Calculated properties

| Crystal | Symmetry | Case | Functional | Remark | Result |
|---|---|---|---|---|---|
| Ti2N | P-31m | (10-11) surface, 6.5 Å film | vdW-DF2 | - | electronic density of states near the Fermi level (within about 0.2 eV) 0.967 states/eV per atom |
| Ru4TiGe3 | No. 139 | (100) slab, t_film = 8.5 Å | DFT (PBEsol) | doubtful | electronic density of states near the Fermi level (within about 0.2 eV) 0.594 states/eV per atom |
| RuNiBaGe2 | No. 119 | (100) slab, t_film = 8.1 Å | DFT (r2SCAN) | - | electronic density of states near the Fermi level (within about 0.2 eV) 0.495 states/eV per atom |
| AlPt5 | No. 12 | (100) slab, t_film = 17.2 Å | DFT (r2SCAN) | - | electronic density of states near the Fermi level (within about 0.2 eV) 0.771 states/eV per atom |
| AlIn4Ti5 | No. 123 | - | MS1 | - | electronic density of states near the Fermi level (within about 0.2 eV) 0.705 states/eV per atom |
| Bi4Ni | No. 125 | (100) slab, t_film = 9.7 Å | DFT (r2SCAN) | - | electronic density of states near the Fermi level (within about 0.2 eV) 0.513 states/eV per atom |
| Rh4FeSi2 | No. 166 | (10-11) slab, t_film = 3.5 Å | DFT (r2SCAN) | - | electronic density of states near the Fermi level (within about 0.2 eV) 0.519 states/eV per atom; maximum spin magnetic moment on a single atom 3.359 Bohr magnetons |
| W2NbTa | No. 123 | (110) slab, t_film = 6.8 Å | vdW-DF3-opt1 | - | electronic density of states near the Fermi level (within about 0.2 eV) 0.984 states/eV per atom |
| YGeBi | No. 63 | - | DFT (PBEsol) | - | electronic density of states near the Fermi level (within about 0.2 eV) 0.391 states/eV per atom; isotropic shear modulus μ (Hill approximation) 39.87 GPa; VRH-averaged elastic modulus E 100.3 GPa; VRH Poisson's ratio 0.259; longitudinal wave velocity of the polycrystalline aggregate 3.839 km s⁻¹; v_t (polycrystal) 2.191 km s⁻¹ |
| InNi2La2 | No. 127 | (100) slab, t_film = 11.3 Å | DFT (LDA) | - | electronic density of states near the Fermi level (within about 0.2 eV) 0.792 states/eV per atom |
| CsUAgSe3 | Cmcm | (110) surface, 12.1 Å film | DFT (PBEsol) | - | electronic density of states near the Fermi level (within about 0.2 eV) 0.991 states/eV per atom; spin polarization near the Fermi level 100 %; maximum spin magnetic moment on a single atom 1.962 Bohr magnetons |
| ScY2Mg | No. 99 | - | DFT (r2SCAN) | - | electronic density of states near the Fermi level (within about 0.2 eV) 1.365 states/eV per atom; average Fermi velocity 2.043 10⁵ m/s |
| AlCu2Zr5 | No. 139 | (100) slab, t_film = 4.3 Å | HSEsol | - | electronic density of states near the Fermi level (within about 0.2 eV) 0.879 states/eV per atom |
| Au3Pt | No. 187 | (11-20) slab, t_film = 5.6 Å | hybrid DFT (HSE06) | - | electronic density of states near the Fermi level (within about 0.2 eV) 0.280 states/eV per atom |
| ZrHfCN | No. 156 | (11-20) slab, t_film = 4.8 Å | HSEsol | - | electronic density of states near the Fermi level (within about 0.2 eV) 0.436 states/eV per atom |
| Y5Te | No. 123 | (110) slab, t_film = 10.7 Å | N12 | - | electronic density of states near the Fermi level (within about 0.2 eV) 1.589 states/eV per atom |
| ZnAu | No. 198 | - | DFT (PBEsol) | doubtful | electronic density of states near the Fermi level (within about 0.2 eV) 0.249 states/eV per atom |
| SnMnSe4 | No. 12 | ultrathin sheet, 1 layer thick | PBEsol+SOC | - | electronic density of states near the Fermi level (within about 0.2 eV) 0.229 states/eV per atom; maximum spin magnetic moment on a single atom 3.021 Bohr magnetons; maximum absolute site-resolved orbital moment m_orb 0.036 Bohr magnetons |
| AgW6 | No. 148 | (10-10) slab, t_film = 3.4 Å | DFT (PBEsol) | - | electronic density of states near the Fermi level (within about 0.2 eV) 1.020 states/eV per atom |
| NiHf2C | No. 63 | (110) slab, t_film = 9.8 Å | hybrid DFT (HSE06) | - | electronic density of states near the Fermi level (within about 0.2 eV) 0.388 states/eV per atom |
| Al6CoGe2 | No. 189 | (10-10) slab, t_film = 23.0 Å | hybrid DFT (HSE06) | - | electronic density of states near the Fermi level (within about 0.2 eV) 0.205 states/eV per atom |
| InPd2Mg3 | No. 123 | (110) slab, t_film = 8.7 Å | DFT (LDA) | - | electronic density of states near the Fermi level (within about 0.2 eV) 0.495 states/eV per atom |
| Mo5WTa4 | No. 123 | (110) slab, t_film = 4.5 Å | DFT (PBEsol) | - | electronic density of states near the Fermi level (within about 0.2 eV) 1.355 states/eV per atom |
| Pt8Fe | No. 139 | - | DFT (r2SCAN) | - | electronic density of states near the Fermi level (within about 0.2 eV) 0.836 states/eV per atom; spin polarization near the Fermi level -0.16 %; maximum spin magnetic moment on a single atom 3.589 Bohr magnetons |